First-principles data

Formula  Symmetry  System  Theory  Phonon thermal conductivity (κ_ph) [W m-1 K-1]  Isotopically pure lattice thermal conductivity [W m-1 K-1]  Lattice thermal conductivity at a grain size of 100 nm [W m-1 K-1]  Lattice heat diffusivity [mm²/s]  Heat capacity at constant volume (C_v) [MJ/(m³ K)]  Heat-capacity-weighted anharmonic linewidth-to-frequency ratio in percent
Ba3CaO9Ru2  P-3m1, trigonal  at a temperature of 300 K  r2SCAN meta-GGA  4.1  4.2  3.0  1.7  2.41  1.9